[r²SCAN+U] barium nickel tin oxide Ba₃NiSn₂O₉ (No. 164): first moment of the normalized barium partial phonon density of states = 112 cm-1, first moment of the normalized nickel partial phonon density of states = 249 cm-1, first moment of the normalized tin partial phonon density of states = 199 cm-1, first moment of the normalized oxygen partial phonon density of states = 336 cm-1
[r²SCAN] lanthanum indium oxide LaInO₃ (No. 185): first moment of the normalized lanthanum partial phonon density of states = 142 cm-1, first moment of the normalized indium partial phonon density of states = 167 cm-1, first moment of the normalized oxygen partial phonon density of states = 376 cm-1
[r²SCAN+U] LaNiO2(O2) (P-1): first moment of the normalized lanthanum partial phonon density of states = 124 cm-1, first moment of the normalized nickel partial phonon density of states = 294 cm-1, first moment of the normalized oxygen partial phonon density of states = 422 cm-1
[r²SCAN+rVV10] Ca2SnSe3 (P-3m1): first moment of the normalized calcium partial phonon density of states = 175 cm-1, first moment of the normalized tin partial phonon density of states = 76 cm-1, first moment of the normalized selenium partial phonon density of states = 120 cm-1